Computed values

clean RuAl(110) surface, surface Ru atom (bonded to 6 Al and 4 Ru, and to O of the adsorbate; 0.1 Å above the adsorbate-free surface's top heavy atom) beside intact adsorbed MeOH, areal coverage of 1.00 per square nanometer; r2SCAN ΔSCF on r2SCAN+rVV10 geometries (remark: its lab check passed, but had no case like this); Ru 3d5/2 binding energy shift relative to the substrate peak: 0.15 eV; Ru 3d5/2 core-level shift excluding final-state screening, relative to the same line of the substrate: 0.30 eV; core-hole screening contribution to the Ru 3d5/2 BE shift relative to the substrate signal: -0.15 eV